Calculated properties

| compound | case | method | m$_{e}$* [m_e] | measured |
|---|---|---|---|---|
| 33R-silicon carbide | under an applied pressure of 12 GPa | r2SCAN | 0.45 | SiC (phase not stated) at ambient pressure: electron mass 0.6 m_e |